{"compound": "Ba₂Tl₂O₅", "space_group": "Pnma", "method": "r²SCAN", "number of 2p electrons per oxygen atom in filled states": 5.1, "normalized first moment of the occupied O 2p projected density of states about the VBM [eV]": -2.04}
{"compound": "C24H34N4NiS4", "space_group": "P-1", "method": "r2SCAN+rVV10", "number of 2p electrons per nitrogen atom in filled states": 3.0, "normalized first moment of the occupied N 2p projected density of states about the VBM [eV]": -5.05, "number of 1s electrons per hydrogen atom in filled states": 0.7, "normalized first moment of the occupied H 1s projected density of states about the VBM [eV]": -6.12, "number of 3d electrons per nickel atom in filled states": 8.8, "normalized first moment of the occupied Ni 3d projected density of states about the VBM [eV]": -1.01}
{"compound": "LaCoSn3", "space_group": "Cmmm", "method": "r²SCAN", "number of 5d electrons per lanthanum atom in filled states": 2.2, "occupied La 5d band centre relative to E_F [eV]": -2.23, "number of 4f electrons per lanthanum atom in filled states": 0.2, "occupied La 4f band centre relative to E_F [eV]": -1.54, "number of 3d electrons per cobalt atom in filled states": 8.0, "occupied Co 3d band centre relative to E_F [eV]": -1.61}
{"compound": "ScGd₃O", "space_group": "Pm3̄m", "method": "r²SCAN", "number of 2p electrons per oxygen atom in filled states": 4.8, "occupied O 2p band centre relative to E_F [eV]": -5.48}
{"compound": "Gd₃K₃P₄S₁₆", "space_group": "C2/c", "method": "r2SCAN+rVV10", "number of 3p electrons per potassium atom in filled states": 6.0, "normalized first moment of the occupied K 3p projected density of states about the VBM [eV]": -12.62, "number of 5d electrons per gadolinium atom in filled states": 1.8, "number of 4f electrons per gadolinium atom in filled states": 7.1, "normalized first moment of the occupied Gd 4f projected density of states about the VBM [eV]": -4.29, "number of 3p electrons per phosphorus atom in filled states": 2.8}
{"compound": "C₁₂H₂₆Br₂N₂O₂", "space_group": "P1̄", "method": "r2SCAN+rVV10", "number of 2p electrons per carbon atom in filled states": 2.9, "normalized first moment of the occupied C 2p projected density of states about the VBM [eV]": -4.49, "number of 1s electrons per hydrogen atom in filled states": 0.6, "normalized first moment of the occupied H 1s projected density of states about the VBM [eV]": -4.96, "number of 2p electrons per oxygen atom in filled states": 4.7, "normalized first moment of the occupied O 2p projected density of states about the VBM [eV]": -3.43}
{"compound": "InSnVCl6", "space_group": "P312", "method": "r2SCAN+U+rVV10", "number of 5s electrons per indium atom in filled states": 1.9, "normalized first moment of the occupied In 5s projected density of states about the VBM [eV]": -2.17, "number of 5p electrons per indium atom in filled states": 0.7, "number of 5s electrons per tin atom in filled states": 1.9, "normalized first moment of the occupied Sn 5s projected density of states about the VBM [eV]": -4.98, "number of 5p electrons per tin atom in filled states": 1.3}
{"compound": "C8H8I2NO2Rh", "space_group": "P-1", "method": "r2SCAN+rVV10", "number of 2p electrons per carbon atom in filled states": 2.6, "normalized first moment of the occupied C 2p projected density of states about the VBM [eV]": -5.74, "number of 2p electrons per oxygen atom in filled states": 4.4, "normalized first moment of the occupied O 2p projected density of states about the VBM [eV]": -6.42, "number of 5p electrons per iodine atom in filled states": 5.5, "normalized first moment of the occupied I 5p projected density of states about the VBM [eV]": -1.04}